First-principles data

| Crystal | Symmetry | Case | Method | Remark | Result |
|---|---|---|---|---|---|
| Ag1 Hf3 | Pm-3m, No. 221 | - | r2SCAN meta-GGA | - | cell volume per atom 20.6 Å³ per atom |
| Cs3 Cu1 O3 | P2_1/c, No. 14 | - | r2SCAN+U | - | B0 29 GPa |
| Cr2 Mg1 O4 | Fd-3m, No. 227 | temperature: 300 | r2SCAN meta-GGA | without scattering by spins | LTC in the direction of easiest heat flow at 300 K from the phonon Boltzmann equation at the r2SCAN level 54.88 W/m-K; isotopically pure average lattice thermal conductivity at 300 K (r2SCAN, BTE) 55.87 W/m-K; lattice thermal conductivity κa at 300 K from r2SCAN BTE calculations 54.88 W/m-K; lattice thermal conductivity along the b axis at 300 K (BTE, r2SCAN) 54.88 W/m-K; κL,c(300 K) from DFT (r2SCAN) + phonon BTE 54.88 W/m-K |
| Co2 Si2 Y1 | P4/nmm, No. 129 | - | r2SCAN meta-GGA | - | electrical resistivity at 300 K 53.6 μΩ cm |